Formula & Symmetry & System & Theory & Nearest-neighbour distance d$_{NN}$ of Au (neighbour: Se), charge +1 [Å] & Nearest-neighbour distance d$_{NN}$ of Au (neighbour: Se), charge 0 [Å] \\
\hline
cristobalite-like germanium(IV) selenide & I$\bar{4}$2d, No. 122 & Au in an interstitial position (Au$_{i}$) & DD-RSH-CAM & 2.60 & 2.56 \\